Computed values

- ordered Al0.75In0.25As (P-43m), under 1.5 GPa pressure: DFT-PBEsol cell volume per atom 23.5 A^3/atom